DFT-PBE predicts that Pd2SiGe (010) in Pmc21, No. 26 (slab thickness = 18.5 Å) (remark: doubtful: it includes the strain energy of another functional's geometry) has a surface energy γ of 1.42 J m⁻².